First-principles data

gaseous LiCp (name: (cyclopentadienyl)lithium) was studied in G0W0@ωB97X-D3(BJ)//ωB97X-D3(BJ) (remark: not checked against measurements), where its BE of occupied level 8 (levels counted from the highest, degeneracies grouped) equals 26.1 eV.